First-principles data

ZnIn₂SnP₄ (zinc indium tin phosphide) (space group #121), temperature: 300 by PBEsol -> κL in the highest-conductivity direction (BTE, PBEsol, 300 K) 38.53 W m⁻¹ K⁻¹, average lattice thermal conductivity of the isotopically pure crystal at 300 K (BTE, PBEsol) 40.57 W m⁻¹ K⁻¹, relative contribution of four-phonon processes to the scattering of heat-carrying modes at 300 K, from the Boltzmann transport equation with the PBEsol functional 25.8 %, mean free path at which the normalised cumulative κph reaches 0.5 at 300 K in PBEsol BTE calculations 520.7 nm, κ_lat (a axis, 300 K, PBEsol BTE) 38.27 W m⁻¹ K⁻¹, BTE-calculated LTC parallel to the b axis at 300 K using the PBEsol functional 38.27 W m⁻¹ K⁻¹
Ga₅P₃Se₃ (space group #25), temperature: 300, grain: 20 by PBEsol -> κL in the highest-conductivity direction (BTE, PBEsol, 300 K) 12.72 W m⁻¹ K⁻¹, average lattice thermal conductivity of the isotopically pure crystal at 300 K (BTE, PBEsol) 8.67 W m⁻¹ K⁻¹, relative contribution of four-phonon processes to the scattering of heat-carrying modes at 300 K, from the Boltzmann transport equation with the PBEsol functional 20.0 %, mean free path at which the normalised cumulative κph reaches 0.5 at 300 K in PBEsol BTE calculations 54.3 nm, κ_lat (a axis, 300 K, PBEsol BTE) 12.72 W m⁻¹ K⁻¹, BTE-calculated LTC parallel to the b axis at 300 K using the PBEsol functional 5.58 W m⁻¹ K⁻¹
AlCOSc (space group #166), temperature: 300, grain: 20 by PBEsol -> κL in the highest-conductivity direction (BTE, PBEsol, 300 K) 14.98 W m⁻¹ K⁻¹, average lattice thermal conductivity of the isotopically pure crystal at 300 K (BTE, PBEsol) 14.91 W m⁻¹ K⁻¹, relative contribution of four-phonon processes to the scattering of heat-carrying modes at 300 K, from the Boltzmann transport equation with the PBEsol functional 6.1 %, mean free path at which the normalised cumulative κph reaches 0.5 at 300 K in PBEsol BTE calculations 97.2 nm, κ_lat (a axis, 300 K, PBEsol BTE) 14.98 W m⁻¹ K⁻¹, BTE-calculated LTC parallel to the b axis at 300 K using the PBEsol functional 14.98 W m⁻¹ K⁻¹
AlGeO₃ (space group #162), temperature: 300 by PBEsol -> κL in the highest-conductivity direction (BTE, PBEsol, 300 K) 45.16 W m⁻¹ K⁻¹, average lattice thermal conductivity of the isotopically pure crystal at 300 K (BTE, PBEsol) 40.99 W m⁻¹ K⁻¹, relative contribution of four-phonon processes to the scattering of heat-carrying modes at 300 K, from the Boltzmann transport equation with the PBEsol functional 2.1 %, mean free path at which the normalised cumulative κph reaches 0.5 at 300 K in PBEsol BTE calculations 192.6 nm, κ_lat (a axis, 300 K, PBEsol BTE) 45.16 W m⁻¹ K⁻¹, BTE-calculated LTC parallel to the b axis at 300 K using the PBEsol functional 45.16 W m⁻¹ K⁻¹
zinc blende SZn, temperature: 300 by PBEsol -> κL in the highest-conductivity direction (BTE, PBEsol, 300 K) 40.90 W m⁻¹ K⁻¹, average lattice thermal conductivity of the isotopically pure crystal at 300 K (BTE, PBEsol) 47.29 W m⁻¹ K⁻¹, relative contribution of four-phonon processes to the scattering of heat-carrying modes at 300 K, from the Boltzmann transport equation with the PBEsol functional 26.4 %, mean free path at which the normalised cumulative κph reaches 0.5 at 300 K in PBEsol BTE calculations 368.0 nm, κ_lat (a axis, 300 K, PBEsol BTE) 40.90 W m⁻¹ K⁻¹, BTE-calculated LTC parallel to the b axis at 300 K using the PBEsol functional 40.90 W m⁻¹ K⁻¹; vs measured: thermal conductivity 27 W/(m K) (cubic, single crystal, undoped)
mullite-type Al₄Bi₂O₉, temperature: 300 by PBEsol -> κL in the highest-conductivity direction (BTE, PBEsol, 300 K) 6.66 W m⁻¹ K⁻¹, average lattice thermal conductivity of the isotopically pure crystal at 300 K (BTE, PBEsol) 5.82 W m⁻¹ K⁻¹, relative contribution of four-phonon processes to the scattering of heat-carrying modes at 300 K, from the Boltzmann transport equation with the PBEsol functional 10.1 %, mean free path at which the normalised cumulative κph reaches 0.5 at 300 K in PBEsol BTE calculations 55.4 nm, κ_lat (a axis, 300 K, PBEsol BTE) 4.54 W m⁻¹ K⁻¹, BTE-calculated LTC parallel to the b axis at 300 K using the PBEsol functional 6.17 W m⁻¹ K⁻¹
MgCr2O4 (space group Fd-3m), temperature: 300 by PBEsol (remark: without scattering by spins) -> κL in the highest-conductivity direction (BTE, PBEsol, 300 K) 35.10 W m⁻¹ K⁻¹, average lattice thermal conductivity of the isotopically pure crystal at 300 K (BTE, PBEsol) 35.57 W m⁻¹ K⁻¹, κ_lat (a axis, 300 K, PBEsol BTE) 35.10 W m⁻¹ K⁻¹, BTE-calculated LTC parallel to the b axis at 300 K using the PBEsol functional 35.10 W m⁻¹ K⁻¹, κL along the c axis at 300 K from the phonon BTE with PBEsol 35.10 W m⁻¹ K⁻¹
AgMg₂GaSe₄ (silver magnesium gallium selenide) (space group #121), temperature: 300 by PBEsol -> κL in the highest-conductivity direction (BTE, PBEsol, 300 K) 2.35 W m⁻¹ K⁻¹, average lattice thermal conductivity of the isotopically pure crystal at 300 K (BTE, PBEsol) 2.32 W m⁻¹ K⁻¹, relative contribution of four-phonon processes to the scattering of heat-carrying modes at 300 K, from the Boltzmann transport equation with the PBEsol functional 24.0 %, mean free path at which the normalised cumulative κph reaches 0.5 at 300 K in PBEsol BTE calculations 57.3 nm, κ_lat (a axis, 300 K, PBEsol BTE) 2.35 W m⁻¹ K⁻¹, BTE-calculated LTC parallel to the b axis at 300 K using the PBEsol functional 2.35 W m⁻¹ K⁻¹